DFT results

Task: estimate the r²SCAN result for Na2Sr3Pd [#65].
Answer: mass per unit volume 2.73 g/cm^3, energy above the lowest-energy combination of other phases 17 meV per atom, cohesive energy (E_coh) 2.16 eV/atom and DOS at EF 0.53 per eV per atom

Task: estimate the r²SCAN result for AgScO2 [P63/mmc].
Answer: mass per unit volume 5.57 g/cm^3, energy above the lowest-energy combination of other phases -31 meV per atom and cohesive energy (E_coh) 5.63 eV/atom

Task: estimate the r²SCAN result for Mn5Ni8Sn3 [#221].
Answer: mass per unit volume 8.54 g/cm^3, energy above the lowest-energy combination of other phases 33 meV per atom, cohesive energy (E_coh) 4.18 eV/atom and DOS at EF 0.67 per eV per atom

Q: What does r²SCAN give for CaLaFeTaO6 [Pc]?
A: The mass per unit volume is 6.80 g/cm^3, the energy above the lowest-energy combination of other phases is 36 meV per atom and the cohesive energy (E_coh) is 6.61 eV/atom.

Q: What does r2SCAN+rVV10 give for BaIn2P2 [P63/mmc]?
A: The mass per unit volume is 5.14 g/cm^3, the energy above the lowest-energy combination of other phases is 6 meV per atom and the cohesive energy (E_coh) is 3.69 eV/atom.

Q: What does r2SCAN+rVV10 give for Mg3N2 [#206]?
A: The mass per unit volume is 2.75 g/cm^3, the energy above the lowest-energy combination of other phases is -375 meV per atom and the cohesive energy (E_coh) is 3.97 eV/atom.
When it is measured, the density is 2.71 g/cm³ (cubic, 298 K) and the cohesive energy is 442.96 kcal/mol, or 3.8417 eV per atom (enthalpy of atomisation at 298.15 K).

Q: What does r²SCAN give for V2Mn3Ga [P-3m1]?
A: The mass per unit volume is 6.89 g/cm^3, the energy above the lowest-energy combination of other phases is -13 meV per atom, the cohesive energy (E_coh) is 3.94 eV/atom and the DOS at EF is 0.50 per eV per atom.

Q: What does r²SCAN give for Mg2SnSiP4 [#82]?
A: The mass per unit volume is 2.89 g/cm^3, the energy above the lowest-energy combination of other phases is 4 meV per atom and the cohesive energy (E_coh) is 3.58 eV/atom.